1. TmHfS (space group Pnma): r2SCAN formation enthalpy -1.2 eV atom⁻¹
2. CdRu2O6 (space group P42/mnm): r2SCAN formation enthalpy -1.1 eV atom⁻¹
3. Sr3SnSe4 (space group Fmm2): HSE06 calculated VBM–CBM gap 1.7 eV
4. GdRe2Si2 (space group I4/mmm): r2SCAN volume per atom 17 Å^3/atom
5. Rh2VSb (space group I4/mmm): PBE formation enthalpy -0.4 eV atom⁻¹
6. V2Re3Mn (space group P-3m1): r2SCAN highest magnetic moment on any atom 2.90 Bohr magnetons, spontaneous magnetization 0.00 T, modulus of the electron spin polarization P(E_F) 0.0 %, energy gain of the FM state over the most stable alternative spin configuration -19.8 meV per magnetic atom
7. SBr2 (space group I-42d): rev-vdW-DF2 formation enthalpy 0.1 eV atom⁻¹
8. Li2YScO4 (space group P2/c): PBEsol mass per unit volume 3.92 g cm⁻³
9. Ba2Fe2OS2F2 (space group I4/mmm): r2SCAN mass per unit volume 5.17 g cm⁻³
10. Mn5Cl8 (space group P-3m1): r²SCAN+U+rVV10 (remark: the magnetic order is undecided) highest magnetic moment on any atom 4.49 Bohr magnetons, spontaneous magnetization 0.20 T, energy gain of the FM state over the most stable alternative spin configuration -126 meV per magnetic atom
11. KLaSn (space group Pnma): HSE06 calculated min. direct gap 0.98 eV
12. LiFeF4 (space group P3121): r²SCAN+U volume per atom 15 Å^3/atom